| Formula | Symmetry | System | Method | Remark | Result |
|---|---|---|---|---|---|
| Pt2Sn3 | P63/mmc | Ga substituting for Sn (10-fold site), 4.17% Ga | BEEF-vdW | doubtful: differences from other cells or methods may come from unequal k-meshes, smearings or other settings | density of states N(E) averaged over approximately E<sub>F</sub> ± 0.4 eV 0.357 states/eV per atom |
| BaCuGe3 | I4mm | - | HISS | - | density of states N(E) averaged over approximately E<sub>F</sub> ± 0.4 eV 0.199 states/eV per atom |
| Ti<sub>2</sub>WMn<sub>3</sub> | P4/mmm, no. 123 | - | MS0 | doubtful: the average over energy may be far from the value at the Fermi level itself, and can even change the other way | density of states N(E) averaged over approximately E<sub>F</sub> ± 0.4 eV 0.632 states/eV per atom |
| Cu<sub>3</sub>NiTe<sub>4</sub> | P-43m, no. 215 | P replacing Te (P<sub>Te</sub>), 1 out of 16 | HSE06 | doubtful: the cells may differ in a second way, such as a distortion that only some of them made, so their differences needn't come from the stated change | density of states N(E) averaged over approximately E<sub>F</sub> ± 0.4 eV 0.406 states/eV per atom |
| CaAu<sub>8</sub>Al<sub>4</sub> | C2/m, no. 12 | Ge replacing Al (Ge<sub>Al</sub>), 1 out of 8 | MS1 | - | density of states N(E) averaged over approximately E<sub>F</sub> ± 0.4 eV 0.304 states/eV per atom |
| SnPt<sub>4</sub>Se<sub>10</sub> | P-3m1, no. 164 | Pb replacing Sn (Pb<sub>Sn</sub>), 1 out of 4 | r²SCAN | doubtful: the average over energy may be far from the value at the Fermi level itself, and can even change the other way | density of states N(E) averaged over approximately E<sub>F</sub> ± 0.4 eV 0.143 states/eV per atom |
| V3W5 | P4/mmm | neutral W vacancy (next to 5 V and 9 W), 32-atom cell | r²SCAN | - | density of states N(E) averaged over approximately E<sub>F</sub> ± 0.4 eV 0.705 states/eV per atom |
| Co<sub>5</sub>Ni<sub>2</sub>Ga | Amm2, no. 38 | neutral antisite Ni on the Co sublattice (Ni<sub>Co</sub>) (site 1 of 3), 32-atom host supercell | r2SCAN+rVV10 | - | density of states N(E) averaged over approximately E<sub>F</sub> ± 0.4 eV 0.803 states/eV per atom; spin polarization near the Fermi level -61.08 %; total spin moment m<sub>s</sub> of the cell 38.3 Bohr magnetons; maximum local spin moment 1.982 Bohr magnetons |
| MgPt<sub>6</sub>Sn | P4/mmm, no. 123 | neutral vacancy on the Pt sublattice (V<sub>Pt</sub>) (next to 4 Mg and 8 Pt), 32-atom host supercell | HISS | - | density of states N(E) averaged over approximately E<sub>F</sub> ± 0.4 eV 0.475 states/eV per atom |
| Ca<sub>2</sub>GaAl<sub>2</sub> | C2/m, no. 12 | - | r²SCAN | - | density of states N(E) averaged over approximately E<sub>F</sub> ± 0.4 eV 0.410 states/eV per atom |
| NbSn<sub>2</sub>PtS<sub>8</sub> | P2/m, no. 10 | - | rev-vdW-DF2 | - | density of states N(E) averaged over approximately E<sub>F</sub> ± 0.4 eV 0.292 states/eV per atom |
| D022 TiAl<sub>3</sub> | I4/mmm, no. 139 | - | LDA | - | density of states N(E) averaged over approximately E<sub>F</sub> ± 0.4 eV 0.456 states/eV per atom |
| BaPtIrGe<sub>2</sub> | I-4m2, no. 119 | - | HSE06 | - | density of states N(E) averaged over approximately E<sub>F</sub> ± 0.4 eV 0.330 states/eV per atom |
| LaNi<sub>6</sub>Si<sub>4</sub> | P-6m2, no. 187 | - | r2SCAN+rVV10 | - | density of states N(E) averaged over approximately E<sub>F</sub> ± 0.4 eV 0.544 states/eV per atom |
| TiVFeCo | F-43m, no. 216 | Nb replacing Ti (Nb<sub>Ti</sub>), 1 out of 8 | LDA | - | density of states N(E) averaged over approximately E<sub>F</sub> ± 0.4 eV 1.327 states/eV per atom; spin polarization near the Fermi level 24.04 %; total spin moment m<sub>s</sub> of the cell 13.44 Bohr magnetons; maximum local spin moment 0.945 Bohr magnetons |
| TaNbMo6 | P4/mmm | neutral Nb-on-Mo antisite (site 3 of 3), 32-atom cell | r2SCAN+SOC | - | density of states N(E) averaged over approximately E<sub>F</sub> ± 0.4 eV 0.512 states/eV per atom |
| Nb<sub>2</sub>TiMoC<sub>4</sub> | I-4m2, no. 119 | - | r²SCAN | - | density of states N(E) averaged over approximately E<sub>F</sub> ± 0.4 eV 0.410 states/eV per atom |
| 1T-SiTe<sub>2</sub> | - | - | rev-vdW-DF2 | - | density of states N(E) averaged over approximately E<sub>F</sub> ± 0.4 eV 0.500 states/eV per atom |
| In4Sb3Se | I-42m | Bi substituting for Sb (site 2 of 2), 1 in 12 | r2SCAN+rVV10+SOC | - | density of states N(E) averaged over approximately E<sub>F</sub> ± 0.4 eV 0.293 states/eV per atom |
| TaW<sub>3</sub>SSe<sub>7</sub> | P3m1, no. 156 | neutral vacancy on the Se sublattice (V<sub>Se</sub>) (site 6 of 7), 36-atom host supercell | GFN1-xTB (tight binding) | - | density of states N(E) averaged over approximately E<sub>F</sub> ± 0.4 eV 0.347 states/eV per atom |
| NbNiSn | P6<sub>3</sub>/mmc, no. 194 | neutral vacancy on the Sn sublattice (V<sub>Sn</sub>), 36-atom host supercell | LDA | - | density of states N(E) averaged over approximately E<sub>F</sub> ± 0.4 eV 0.900 states/eV per atom |
| BaPd<sub>2</sub>Bi<sub>3</sub> | R-3m, no. 166 | neutral C at an interstitial site (C<sub>i</sub>), 24-atom host supercell | LDA | - | density of states N(E) averaged over approximately E<sub>F</sub> ± 0.4 eV 0.484 states/eV per atom |
| Ti<sub>3</sub>In | Pm-3m, no. 221 | neutral antisite Ti on the In sublattice (Ti<sub>In</sub>), 32-atom host supercell | r2SCAN+SOC | - | density of states N(E) averaged over approximately E<sub>F</sub> ± 0.4 eV 1.252 states/eV per atom |
| ordered Hf<sub>0.25</sub>Zr<sub>0.5</sub>Ti<sub>0.25</sub>N | P3m1, no. 156 | - | r2SCAN+SOC | - | density of states N(E) averaged over approximately E<sub>F</sub> ± 0.4 eV 0.281 states/eV per atom |
| Sc<sub>2</sub>Rh<sub>5</sub>B<sub>2</sub>Si | P4/mbm, no. 127 | Ga replacing B (Ga<sub>B</sub>), 1 out of 8 | r²SCAN | - | density of states N(E) averaged over approximately E<sub>F</sub> ± 0.4 eV 0.262 states/eV per atom |
| CaYIn<sub>6</sub> | P4/mmm, no. 123 | Hf replacing Y (Hf<sub>Y</sub>), 1 out of 4 | HISS | - | density of states N(E) averaged over approximately E<sub>F</sub> ± 0.4 eV 0.380 states/eV per atom |
| TaNb<sub>3</sub>Mo | P-1, no. 2 | Bi replacing Ta (Bi<sub>Ta</sub>), 1 out of 6 | r2SCAN+SOC | - | density of states N(E) averaged over approximately E<sub>F</sub> ± 0.4 eV 0.962 states/eV per atom |
| SrMg9Y2 | R-3m | - | AM05 | - | density of states N(E) averaged over approximately E<sub>F</sub> ± 0.4 eV 0.857 states/eV per atom |
| Cs<sub>4</sub>AsI | R-3m, no. 166 | neutral vacancy on the Cs sublattice (V<sub>Cs</sub>) (next to 1 As), 24-atom host supercell | PBEsol | - | density of states N(E) averaged over approximately E<sub>F</sub> ± 0.4 eV 0.866 states/eV per atom |
| WMnFe<sub>4</sub> | F-43m, no. 216 | neutral vacancy on the Fe sublattice (V<sub>Fe</sub>), 24-atom host supercell | TM | - | density of states N(E) averaged over approximately E<sub>F</sub> ± 0.4 eV 0.843 states/eV per atom; spin polarization near the Fermi level -18.39 %; total spin moment m<sub>s</sub> of the cell 41.17 Bohr magnetons; maximum local spin moment 3.288 Bohr magnetons |
| Ca2MgAu | P4/mmm | neutral Ca vacancy, 32-atom cell | PBEsol | - | density of states N(E) averaged over approximately E<sub>F</sub> ± 0.4 eV 0.707 states/eV per atom |
| Mn<sub>6</sub>N | C2/m, no. 12 | neutral N interstitial (N<sub>i</sub>), 28-atom host supercell | HSE06 | - | density of states N(E) averaged over approximately E<sub>F</sub> ± 0.4 eV 0.741 states/eV per atom |